Computed values

Formula & Space group & System & Functional & Result \\
\hline
warwickite-type MgScO(BO$_{3}$) & - & - & r2SCAN & vibrational free energy at 50 K 92 meV/atom; vibrational free energy at 100 K 92 meV/atom; vibrational free energy at 200 K 86 meV/atom; vibrational free energy at 298 K 75 meV/atom; vibrational free energy at 600 K 8 meV/atom; vibrational free energy at 1000 K -132 meV/atom \\
Zr$_{3}$O$_{3}$N$_{2}$ & Cm, #8 & at 300 kelvin & r2SCAN & κ$_{L}$ along a in a single 100 nm grain 4.9 W/(m·K); b-axis κ$_{ph}$ within one 100 nm crystallite 7.2 W/(m·K); c-axis lattice thermal conductivity of a single 100 nm grain 6.4 W/(m·K) \\
CrW$_{3}$O$_{12}$ & P1, #1 & holes in the valence band & HSE06+SOC & maximum power factor divided by relaxation time at 300 K 20 ×10¹⁰ W/(m K² s); maximum power factor divided by relaxation time at 600 K 42 ×10¹⁰ W/(m K² s); maximum power factor divided by relaxation time at 900 K 51 ×10¹⁰ W/(m K² s) \\
MgZn$_{2}$IrO$_{6}$ & R3, #146 & - & r2SCAN and HSE06 & static k value 23 \\